Calculated properties

Formula & Case & Theory & Remark & O 1s BE (vs. E_vac of the adsorbate-free surface, one-point calibration to experiment) [eV] & XPS chemical shift of O 1s from the substrate component [eV] \\
\hline
SiO₂(101) (α-cristobalite, single SiOH: 4.9 nm⁻²) & O atom (in C6H16HfN2O; bonded to Hf; accepting 2 H bonds from O) of the adsorbed product of the step O-Hf(NEtMe)3* + O → O-HfO(NEtMe)2* + NEtMe (earlier: Hf(NEtMe)4 binds at O-H and loses NEtMe as HNEtMe), coverage 0.61 per nm² & HSE06 ΔSCF on r2SCAN+rVV10 geometries & its lab check passed, but had no case like this; the product may have lower forms & 534.82 & -3.13 \\
hydroxylated wz-ZnO(0001) (5.6 μ-OH nm⁻²) & O atom (in C3H9O3Sn; bonded to C and Sn, and to Zn of the surface) of the adsorbed product of the step O-H* + Sn(OMe)4 → O-Sn(OMe)3* + MeOH, coverage 0.92 per nm² & PBEsol ΔSCF on r2SCAN+rVV10 geometries & its lab check passed, but had no case like this; the slab has an unscreened polarization field; the slab's own field lowers the top's lines by roughly 0.2 eV against the substrate's; the product may have lower forms & 534.95 & 1.43 \\
hydroxylated monoclinic HfO₂(001) surface (7.6 bridging OH/nm²) & surface O atom (bonded to H and 2 Hf, and to Ta of the adsorbate; donating an H bond to O; 0.5 Å below the adsorbate-free surface's top heavy atom) beside the adsorbed product of the step O-H* + Ta(NMe2)5 → O-Ta(NMe2)4* + HNMe2, coverage 0.95 per nm² & PBEsol ΔSCF on r2SCAN+rVV10 geometries & its lab check passed, but had no case like this; the product may have lower forms & 536.72 & 1.32 \\
clean m-ZrO₂(1̄11) & surface O atom (bonded to 3 Zr, and to Si of the adsorbate; 0.1 Å below the adsorbate-free surface's top heavy atom) beside intact adsorbed SiH2I2, coverage 0.75 per nm² & HSE06 ΔSCF on r2SCAN+rVV10 geometries & its lab check passed, but had no case like this; partly dissociated, with a bond stretched by over 18%; at best metastable, as a reacted form is lower & 536.54 & 1.36 \\